DFT results

## oxidative addition reaction PtCl2(CO) + H2S → PtH(SH)Cl2(CO) in the gas phase
transition-state theory with Eckart tunneling on PBE0-D3(BJ)//ωB97X-D3(BJ) results
remark: the same calculation in ωB97M-V missed its lab check on rates; overstated, as the saddle lies below the reactants; may be far slower at low pressure; the pair may be trapped as a complex
log10 k_HPL at 100 °C (k in cm³/molecule/s): -10.6
log10 k_HPL at 200 °C (k in cm³/molecule/s): -11.2
log10 k_HPL at 300 °C (k in cm³/molecule/s): -11.6
log10 k_HPL at 400 °C (k in cm³/molecule/s): -11.8

## a-ZrO2/a-Al2O3 stack, O atom (bonded to 1 Al at 1.75 Å and 2 Zr at 2.09 to 2.13 Å; 2.3 Å from the defect's centre; 0.4 Å into the amorphous Al2O3 from the interface) at an O vacancy (charge 0; 2.0 Å into the amorphous Al2O3 from the interface) in a stack
HSE06 ΔSCF results
remark: atoms' shifts narrowly missed their lab check; one small model of the interface
O 1s binding energy shift with respect to the same atom without the defect: 0.20 eV

## β-Si3N4(0001) with 6.0 NH2/nm² and 6.0 NH/nm², band of the rock of CH3 bonded to N (mixed with the antisymmetric N-C stretch of CH3 bonded to N; the 2nd highest in wavenumber of 3 such; 2 modes per cell) at the reacting site after the step N-H* + HfCp(NMe2)3 → N-Hf(C5H5)(NMe2)2* + HNMe2, 1.5 nm² cell
rev-vdW-DF2 results
remark: such values missed their lab check in r2SCAN+rVV10; the product may have lower forms
intensity-weighted mean harmonic frequency: 1123 1/cm

## aluminium nitride, vacancy–S defect pair (v_N–S_N), charge -1, spin 1/2, about C1 symmetry, nucleus: S with 4 Al at 2.21 to 2.33 Å, part of the defect, 3.46 Å from the atom with the most spin
hybrid DFT (HSE06) results
remark: the isotropic part lacks core polarization
isotropic ³³S hyperfine constant: 2.80 MHz
anisotropic ³³S hyperfine parameter b (A∥ = a + 2b): 0.16 MHz

## amorphous multicomponent oxide with In, Ga and Zn cations in a mole ratio of 2:1:2, Zn atom (neighbours O at 1.93, 1.94 and 1.97 Å; H at 1.63 Å; nearest metal Zn at 3.06 Å; 1.63 Å from the defect) at interstitial H (charge -1; as H on metal; nearest metals Zn at 1.6 Å, In at 1.9 Å, Ga at 3.4 Å, Zn at 3.5 Å and Zn at 3.5 Å)
LAK on r²SCAN geometries results
remark: such values missed their lab check; a learned potential made the glass; usually not the lowest form at this charge
⁶⁷Zn quadrupolar coupling constant C_Q: 5.3 MHz
EFG asymmetry parameter η: 0.77

## fully passivated Si(100)-2×1 with one OH on each dimer atom along one side of the row and one H on each along the other, band of the umbrella of CH3 bonded to N (3 modes per cell) at the reacting site after the step O-H* + Hf(NEtMe)4 → O-Hf(NEtMe)3* + HNEtMe, 1.2 nm² cell
r²SCAN+rVV10 results
remark: not checked against measurements; the product may have lower forms
IR intensity per cell from the dynamic dipole normal to the surface: 0.7 km/mol

## bare α-Al2O3(0001), band of the rock of CH3 bonded to N (mixed with the antisymmetric deformation of CH3 bonded to N; the highest in wavenumber of 4 such; one mode per cell) at the reacting site after the step SiMe2(NMe2)2 → SiMe2(NMe2)* + NMe2*, 1.4 nm² cell
r²SCAN+rVV10 results
remark: such values missed their lab check in r2SCAN+rVV10; other bonds also changed, which the equation doesn't show; the product may have lower forms
harmonic wavenumber: 1283 1/cm

## O out-diffusion at the Ru(10-11) surface, the most weakly bound atom of an adsorbed layer of 10.6 O atoms/nm² (7 per cell), with the others left on the surface, from its most stable site up to 2.15 Å deep to that on the surface
RPBE on rescaled rev-vdW-DF2 geometries results
remark: not checked against measurements; a host atom moved far off its site
overall barrier height excluding zero-point energy: 0.32 eV